Formula & Case & Theory & Remark & Spacing of the (q/q−1) and (q+1/q) charge transition levels, U_eff = ε(q/q−1) − ε(q+1/q), at q = 0 [eV] \\
\hline
indium on the hafnium site near the interface of a-HfO$_{2}$ on a-InGaZnO$_{4}$ & 1.5 Å into the amorphous HfO2 from interface 1, at a site bonded to 6 O & DFT-r2SCAN & one site in one model; includes a wider rearrangement of the stack; involves a charge at which the stack's own anions bond to each other; not converged with the cell's size; the same calculation in HSE06 missed its lab check & -0.52 \\